Formula  Symmetry  Theory  ε′(633 nm)  Absorptive part ε_2 of the complex permittivity for 633 nm light
hexagonal CuPaSi  No. 194  r2SCAN meta-GGA  1.8  23
orthorhombic ZnAg2Ca6  No. 69  r2SCAN meta-GGA  -10  4.5
tetragonal AlCu3Pt12  No. 123  r2SCAN meta-GGA  -18  22
tetragonal In2Pd3Zr  No. 123  r2SCAN meta-GGA  -11  15
tetragonal PtFe4Ti5  No. 123  r2SCAN meta-GGA  0.76  17
BaPd2InGa  P4/nmm  r2SCAN meta-GGA  -10  11
Zr6Rh5Cu  Immm  r2SCAN meta-GGA  -6.2  10
tetragonal Al4Pt3NiSr2  No. 115  r2SCAN meta-GGA  -9.7  17
FeNi6Cu  P-6m2  r2SCAN meta-GGA  -13  26
orthorhombic AlGaSc  No. 62  r2SCAN meta-GGA  1.2  22
tetragonal Ga4ZnAg3Ca2  No. 115  r2SCAN meta-GGA  -13  12
tetragonal AlCo4Mn3  No. 139  r2SCAN meta-GGA  16  12